Within DFT (PBEsol), MgTiZr2C (space group P4/mmm, tetragonal) is found to have an E_f of -0.36 eV/atom.

Within DFT-LDA, Sr2AgAuCu2Si4 (space group C222, orthorhombic) (remark: doubtful: it includes the strain energy of another functional's geometry) is found to have an E_f of -0.43 eV/atom.

Within r2SCAN meta-GGA, C3Si5Ge8 (space group R3m) is found to have an E_f of 0.44 eV/atom.

AgCu2Ga (space group P4/mmm) was studied in MACE-MPA-0 (machine-learned potential), where its E_f equals -0.01 eV/atom.

Within vdW-DF-cx, CuGaSn2O6 (space group R3) (remark: doubtful: it includes the strain energy of another functional's geometry) is found to have an E_f of -1.49 eV/atom.

Ti2Nb2CN3 (space group Amm2, orthorhombic) was studied in r2SCAN meta-GGA, where its E_f equals -1.12 eV/atom.

Sc2Te3 (scandium sesquitelluride) (space group R-3c, rhombohedral) was studied in DFT (PBEsol), where its E_f equals -1.19 eV/atom.

Within rMS-RPBEl, La2AuZnAg2 (space group Cm, monoclinic) (remark: doubtful: it includes the strain energy of another functional's geometry) is found to have an E_f of -0.50 eV/atom.

ordered Fr3TeSe0.5S0.5 (space group P3, trigonal) was studied in r2SCAN+SOC, where its E_f equals -1.15 eV/atom.

Within PET-MAD-S 1.6 (machine-learned potential), B3N2As (space group C222) is found to have an E_f of -0.20 eV/atom.

Within r2SCAN+rVV10, HfAgNiCu (space group Pmmm, orthorhombic) is found to have an E_f of 0.01 eV/atom.

ordered Mg0.4Cd0.2Zn0.4Se (space group R3m, rhombohedral) was studied in r2SCAN meta-GGA, where its E_f equals -1.06 eV/atom.

Within HSE06 hybrid DFT, beta-niobium subcarbide is found to have an E_f of -0.65 eV/atom. In the lab, Nb2C (cph metal sublattice) shows a formation enthalpy of -195 kJ/mol, or -0.673 eV/atom (298 K).

yavapaiite-type BaZrP2O8 was studied in DFT (PBEsol), where its E_f equals -2.91 eV/atom.

MgInGa4O8 (space group F-43m) was studied in WC, where its E_f equals -1.92 eV/atom.

Within HSE06 hybrid DFT, Mo6SnPt (space group Pm-3) (remark: doubtful: it includes the strain energy of another functional's geometry) is found to have an E_f of -0.02 eV/atom.